First-principles data

| compound | symmetry | method | N(E) within ~0.2 eV of EF [states/eV per atom] |
|---|---|---|---|
| Ca2Ni3As | No. 166 | MS2 | 0.549 |